Computed values

Formula  Space group  Case  Method  Remark  Axial ⁹¹Zr hyperfine coupling b (A∥ = a + 2b) [MHz]
baddeleyite (ZrO<sub>2</sub>)  -  substitutional chlorine on the oxygen site paired with substitutional carbon on the oxygen site (Cl<sub>O</sub>–C<sub>O</sub>), charge 0, spin 1/2, on the O site with 4 Zr at a mean 2.21 Å and the O site with 3 Zr at a mean 2.09 Å, about C1 symmetry, nucleus: Zr with 6 O at 2.09 to 2.23 Å, 1 C at 2.27 Å and 1 Cl at 3.24 Å, 2.27 Å from the atom with the most spin  PBEsol on HSE06 geometries  this charge is never the stable one; the isotropic part lacks core polarization  -1.53
HfZrO4  Pc  Sc on Hf's site next to Sc on Hf's site, polar orthorhombic phase, Hf and Zr in alternate (001) planes, charge -1, spin 1/2, about C1 symmetry, nucleus: Zr with 7 O at 2.04 to 2.25 Å, 2.25 Å from the atom with the most spin  DD-PBE0 on HSE06 geometries  this charge is never the stable one; the isotropic part lacks core polarization  0.28
ZrSiO4  I41/amd  F on O's site next to N on O's site, charge -1, spin 1/2, about Cs symmetry, nucleus: Zr with 7 O at 2.15 to 2.32 Å and 1 F at 2.26 Å, with the most spin  DFT-HSE06  hardly checked against measurements for such a metal; this charge is never the stable one; the orbital term is left out, and may be large; the isotropic part lacks core polarization  27.8